monoclinic MoO6Sr3 [C2/m] | evGW0@r2SCAN | calculated bandgap 4.22 eV
cubic CrRh3 [Pm-3m], moments at tetrahedral angles | DFT (PBEsol) | V/N 13.1 Å3/atom
tetragonal FeIr4Ni4 [I4/mmm] | DFT (r2SCAN) | net magnetic moment μ 0.64 μB/atom
B2NSb, nanosheet, +2.25% in-plane biaxial strain | DFT (PBEsol) (remark: without LO-TO splitting) | maximum zone-center phonon frequency (no LO-TO splitting) 1085 cm^-1
tetragonal BeMnS2 [I-42d], at 3 GPa | hybrid DFT (HSE06) | calculated bandgap 3.82 eV
trigonal ordered In0.375Ga0.625Se0.625S0.375 [P3m1], at 1 GPa | HSE06+D3 | volume change -3.750 %
Hf4AuHgC2 [P-6m2] | WC (remark: doubtful: it includes the strain energy of another functional's geometry) | E_form -0.72 eV/atom
tetragonal Co4PSi3Y2 [P4mm] | PET-OMat-S (machine-learned potential) (remark: without LO-TO splitting) | maximum zone-center phonon frequency (no LO-TO splitting) 404 cm^-1
trigonal Al2C2Cr3Nb [P3m1] | DFT (PBEsol) | single-crystal elastic constant C33 348.3 GPa | single-crystal elastic constant C44 146.5 GPa | Poisson's ratio νH in the Hill approximation 0.216 | polycrystalline longitudinal elastic wave velocity vl 8.013 km/s | transverse sound velocity vt of the polycrystalline aggregate 4.821 km/s | θD^el 699.0 K
LiLaSe2 [R-3m] | hybrid DFT (HSE06) | calculated direct band gap 3.270 eV | direction-averaged hole mass mh (harmonic mean) 0.755 m₀
trigonal Bi10La6NbTi [P-31m], +1% (0001) biaxial strain | DFT (PBEsol) | V/N 28.9 Å3/atom
pyrochlore Lu2Mn2O7, at 4 GPa | hybrid DFT (HSE06) | calculated bandgap 2.78 eV
BaSiO3 [P212121], at 1.5 GPa | DFT (r2SCAN) | V/N 15.7 Å3/atom
monoclinic Co6PdPtZr8 [P2/m] | PBEsol+DMFT | highest long-lived on-site d-electron moment in the paramagnetic (PM) phase 0.610 μB | highest instantaneous on-site magnetic moment of the d electrons 1.546 μB | m*/m_band 1.659
tetragonal Co4Ge3Ti [I4/mmm], +2.4% (001) biaxial strain | AM05 | near-Fermi-level density of states (DOS, window half-width ≈ 0.2 eV) 0.899 states/eV per atom | spin polarization around the Fermi energy -39.66 % | highest spin magnetic moment among all atomic sites 0.562 μB
trigonal Al4Cu5Pt [P3m1] | SevenNet-l3i5 (machine-learned potential) (remark: without LO-TO splitting) | maximum zone-center phonon frequency (no LO-TO splitting) 320 cm^-1
rhombohedral Pb5Se2Sn2Te5 [R3m], at 3 GPa | GFN1-xTB (tight binding) | V/N 26.7 Å3/atom
triclinic CuO8P2Zn2 [P-1], -2.4% (100) biaxial strain | hybrid DFT (HSE06) | lattice constant a 4.940 angstrom | b 5.110 angstrom | unit cell dimension c 6.370 angstrom | ρ_calc 4.506 g cm⁻³ | ⟨dNN⟩ 1.628 angstrom | shortest bond length from O to its first coordination sphere 1.511 angstrom
monoclinic Bi3Mg4O14Sb [C2/m] | SevenNet-l3i5 (machine-learned potential) | frequency of the lowest Γ-point optical mode (negative values denote imaginary frequencies) -144.1 cm^-1
monoclinic C13H10N4S5 [C2], at 2 GPa | r2SCAN+D3(BJ) | distance from N to its farthest first-shell neighbor 1.436 angstrom | volume change -10.95 %
tetragonal Ba2O6RuZn [I4/mmm], lattice fixed to that of Sr2RuZnO6 | r2SCAN+D3(BJ)-ATM | calculated bandgap 0.00 eV
XeC2O4F2 [C2/m], at 1 GPa | v2-sregTM | calculated bandgap 3.27 eV
hexagonal CCoN2 [P6_3/mmc] | PET-MAD-S 1.6 (machine-learned potential) | single-crystal elastic constant C44 75.21 GPa | Poisson's ratio νH in the Hill approximation 0.277 | polycrystalline longitudinal elastic wave velocity vl 7.845 km/s | transverse sound velocity vt of the polycrystalline aggregate 4.356 km/s | θD^el 700.1 K
SrCa3SiGe [P1] | DFT (r2SCAN) | conduction-band effective mass 0.25 m₀